* CSi$_{7}$ in #115, -3% uniaxial strain along [110]: MEAM (force field) volume 17.3 Å³ per atom
* YGa$_{12}$ in #225: optB86b-vdW volume 22.7 Å³ per atom
* Pb$_{2}$MgSTeSe in #8: DFT (r2SCAN) volume 27.7 Å³ per atom
* FeCo$_{8}$ in #139, +1.6% uniaxial strain along [100]: MEAM (force field) volume 11.2 Å³ per atom
* PtNi3Si2 in P-6m2, at 4.5 GPa: DFT (PBEsol) volume 11.6 Å³ per atom
* BaPdZn3 in Pm-3m: DFT (PBEsol) volume 22.8 Å³ per atom
* Pt3Ag5 in P4/mmm: EAM (force field) volume 16.1 Å³ per atom
* PdAuSi$_{4}$ in #123: PET-OMat-S (machine-learned potential) volume 17.4 Å³ per atom